alpha-ZnP2, (101) surface, ZnP-terminated, with P beneath by r2SCAN => average surface stress (f_xx + f_yy)/2 (positive in tension) 1.0 N/m
SrAg2Si2 (space group I4/mmm), (001) surface, terminated by half a layer of Ag, with Si beneath by r2SCAN => average surface stress (f_xx + f_yy)/2 (positive in tension) -0.4 N/m